## a-SiO₂ with a BeCa metal gate
r2SCAN with HSE06 band edges results
remark: a learned potential made the glass; doubtful
hole barrier: 6.05 eV

## body-centered cubic W (100) deposited on cubic NaF (100), lattice match 2
r2SCAN+rVV10 results
remark: this method failed a lab check: work of separation
work of separation: 0.583 J/m²

## monoclinic MoO₂ (010) deposited on antifluorite K₂Te (111)
r2SCAN+rVV10 results
shortest distance across: 2.45 Å
interface dipole: 3.00 eV

## cubic MgAl₂O₄ (111) deposited on rhombohedral Al₄C₃ (0001)
r2SCAN+rVV10 results
work of separation: 1.95 J/m²
shortest distance across: 1.91 Å
interface dipole: -1.90 eV